According to r2SCAN molecular dynamics, one impact of a neutral 50 eV Ar atom on SiO$_{2}$ α-quartz (0001) with 9.7 geminal Si–OH per nm², following replacement of 6.3 OH per nm² with F (incident along the normal, aimed at a point 0.1 Å from the highest Si atom, on a line that passes 1.10 Å from F 0.1 Å above the top and 1.50 Å from O 0.4 Å below the top, slab at 0 K) (remark: one trajectory, not a mean) has a maximum recoil energy of any O target atom of 7.90 eV, a maximum recoil energy of any H target atom of 0.61 eV and a maximum recoil energy of any F target atom of 13.15 eV.